Computed values

With PET-MAD-S 1.6 (machine-learned potential), we obtain for ordered K₀.₅Na₀.₅TcCl₆ (space group R3̄m) (remark: doubtful: the cell and its end members may not have kept one structure) an energy of mixing from KTcCl6 and NaTcCl6 in the R-3m structure of -13.36 meV/atom.
Calculations on Cs4Pd2TeSe3 (space group Pm) with HSE06 hybrid DFT yield a bulk modulus of 24 GPa.